HSE06 gives CaPd4Sn2 (space group I4/mcm) a computed E_g of 0.00 eV.
r2SCAN predicts that the (010) surface of CaBiS2Br (space group C2/m) (6.0 Å film) has a computed E_g of 1.79 eV.
PBEsol+DMFT gives the barium copper gold oxide Ba₂CuAuO₄ (space group #123) a computed E_g of 0.00 eV.
HSE12s gives the (112̄0) face of ZnAlAsSe (space group #160) (6.0 Å thick) a computed E_g of 1.69 eV.
HSE06 predicts that Ti3WNi2 (space group P4/mmm) has a computed E_g of 0.00 eV.
r2SCAN predicts that the (10-10) surface of PtNi3 (space group R-3m) (6.0 Å film) has a computed E_g of 0.00 eV.
HSE06 predicts that calcium metagermanate perovskite (space group #62) has a computed E_g of 3.92 eV.
r2SCAN+SOC gives the cadmium tin selenide CdSn₃Se₄ (space group #166) a computed E_g of 0.00 eV.
r2SCAN predicts that the Hg-Hf-Ti-Ag compound HgHfTiAg (space group #35) has a computed E_g of 0.00 eV.
HSE06 predicts that the (10-10) surface of MgAu2Ga (space group P63/mmc) (11.4 Å film) has a computed E_g of 0.00 eV.
r2SCAN predicts that the (112̄0) face of HfZr₃Sb₂P₂ (space group #156) (3.8 Å thick) (remark: doubtful) has a computed E_g of 0.00 eV.
r2SCAN gives the (100) surface of V4NiGa (space group Cmmm) (5.9 Å film) a computed E_g of 0.00 eV.
r2SCAN predicts that Ta2Ti4SnPb (space group C2) has a computed E_g of 0.00 eV.
r2SCAN predicts that the (101) face of Fe-Pt-Ni compound Fe₂Pt₃Ni (space group #123) (10.4 Å thick) has a computed E_g of 0.00 eV.
HSE06 predicts that the (100) surface of Ir3RhAl4 (space group I4/mmm) (6.3 Å film) has a computed E_g of 0.00 eV.
HSE06 predicts that the (010) surface of Ba3LaS4 (space group P2/c) (8.7 Å film) has a computed E_g of 0.00 eV.
HSE03 predicts that the (100) surface of CrGeO4 (space group I41md) (9.3 Å film) (remark: doubtful) has a computed E_g of 0.69 eV.
r2SCAN+SOC predicts that the (101) face of calcium tantalum germanide CaTaGe (space group #129) (3.6 Å thick) has a computed E_g of 0.00 eV.
HISS predicts that RbI3 (space group Pnma) has a computed E_g of 3.18 eV.
PBEsol+D3(BJ) predicts that the (100) surface of KNa2P (space group Pmmn) (4.9 Å film) has a computed E_g of 0.47 eV.
r2SCAN predicts that the (100) face of Hf-Pd-In compound HfPd₄In₃ (space group #139) (11.6 Å thick) has a computed E_g of 0.00 eV.
HSE06 predicts that the (100) surface of SrMg2PtGa (space group I4mm) (4.4 Å film) has a computed E_g of 0.00 eV.
HSEsol predicts that Cu₄CdHgSn₂Te₈ (space group #38) has a computed E_g of 0.35 eV.
HISS predicts that the (101) face of magnesium zirconium nitride MgZrN₂ (space group #141) (16.0 Å thick) has a computed E_g of 2.60 eV.
PBEsol+D3 predicts that Cd₃Al₂GaAs₃Se₃ (space group #8) has a computed E_g of 0.73 eV.
HSE06 predicts that the (110) face of Ti-W-Al compound Ti₂WAl (space group #123) (9.1 Å thick) has a computed E_g of 0.00 eV.
r2SCAN+SOC gives the (0001) face of Ni3Sn-type La₃Al (space group #194) (10.7 Å thick) a computed E_g of 0.00 eV. In the lab, bulk La3Al (P63/mmc) shows a band gap of 0 eV (a metal, no gap).
PBEsol predicts that the barium lead niobium oxide BaPb₂Nb₂O₈ (space group #160) has a computed E_g of 3.45 eV.
HSE06 gives the (11-20) surface of Ba2NiZn (space group R3m) (8.7 Å film) a computed E_g of 0.00 eV.
LDA predicts that the (001) face of strontium selenate (space group #88) (12.1 Å thick) has a computed E_g of 3.66 eV.
HSE12s predicts that calcium metaniobate (space group #12) has a computed E_g of 5.61 eV.
HISS predicts that Cd₅SSeTe₃ (space group #8) has a computed E_g of 1.51 eV.